Sb3In2GaSe6Te3, nanosheet / SevenNet-l3i5+D3(BJ) (machine-learned potential) (remark: doubtful: the cell and its end members may not have kept one structure) / mixing enthalpy ΔH_mix with respect to SbGaSe2Te and SbInSe2Te in the same 2D structure: -2.873 meV per atom